Q: What does AM05 give for a (11-20)-oriented trigonal In2GaSb3 surface (P3m1, No. 156) (film thickness 4.5 Å)?
A: The electron affinity is 3.5 eV.

Q: What does DFT (PBEsol) give for a sheet of In2Ga2Te2SeS?
A: The electron affinity is 4.4 eV.